Calculated properties

Cu-Sn-Bi compound CuSn2Bi3 (P4bm, tetragonal) by r2SCAN+rVV10 → heat of formation 0.1 eV/atom
GeNiO6W (Pbcn, orthorhombic) by r2SCAN+U → heat of formation -1.9 eV/atom
sodium tantalum tungsten nitride (NaTaWN4) (Pmn21, orthorhombic) by r2SCAN+rVV10 → heat of formation -0.8 eV/atom
Zn7FeGaO10 (R3m) by r2SCAN+U → heat of formation -1.7 eV/atom
As25Ga27N2 (P1, triclinic) by r²SCAN → heat of formation -0.4 eV/atom
pyroxene-type BiGaO3 by r²SCAN → heat of formation -1.7 eV/atom
As2Bi4Te3 (P-3m1, trigonal) by r2SCAN+D4 → heat of formation -0.1 eV/atom
Ca2FeCuAs2 (P-6m2) by r²SCAN → heat of formation -0.7 eV/atom
cobalt tin oxide (CoSnO4) (Pbcn, orthorhombic) by r2SCAN+U → heat of formation -1.4 eV/atom
lanthanum ruthenium fluoride (LaRuF7) (P2/c, monoclinic) by r2SCAN+rVV10 → heat of formation -3.1 eV/atom
barium copper oxide (BaCuO2) (P6/mmm, hexagonal) by r2SCAN+U → heat of formation -1.6 eV/atom
Ti-V-Ga-Al compound TiV5GaAl (Cmmm, orthorhombic) by r²SCAN → heat of formation -0.2 eV/atom
ScTiPt2 (I4/mmm) by r²SCAN → heat of formation -1.1 eV/atom
HMnNiO6Te (P21, monoclinic) by r2SCAN+U → heat of formation -1.4 eV/atom
copper chromium vanadium sulfide (CuCr4VS8) (Pmma, orthorhombic) by r²SCAN → heat of formation -1.0 eV/atom
cobalt gallium tin antimonide (CoGaSn2Sb3) (P-1, triclinic) by r2SCAN+rVV10 → heat of formation 0.0 eV/atom
Se3Si (P21/c, monoclinic) by r2SCAN+rVV10 → heat of formation -0.3 eV/atom
ScIn3O3 (C2/m) by r²SCAN → heat of formation -1.8 eV/atom
Cd4Hg3I2Te6 (Cm, monoclinic) by r2SCAN+rVV10 → heat of formation -0.4 eV/atom
Li4Nb2Ni3O16Pb3 (P1, triclinic) by r2SCAN+U → heat of formation -1.8 eV/atom
L12 AlNi3 by r²SCAN → heat of formation -0.4 eV/atom [measured: formation enthalpy = -153 kJ/mol (298 K, Knudsen effusion mass spectrometry)]
zinc gallium molybdenum oxide (Zn2Ga3MoO8) (P2221, orthorhombic) by r²SCAN → heat of formation -1.9 eV/atom
lutetium scandium carbide (LuSc3C3) (R3c, rhombohedral) by GGA-PBEsol → heat of formation -0.5 eV/atom
magnesium osmium oxide (MgOs2O6) (P42/mnm, tetragonal) by HSE → heat of formation -1.4 eV/atom